Simulation summary

ωB97M-V/SMD//B3LYP-D4 with no outer waters predicts that [Cu(C8H4O4)(H2O)5](aq) (octahedral, doublet, ligand bound by 1 carboxyl O; ligand, in any protonation state: phthalate) has a Wiberg bond order between copper and the coordinated carboxyl oxygen of 0.24, a minimum Cu–water Wiberg bond order of 0.07 and a largest Wiberg index between copper and any aqua ligand of 0.18.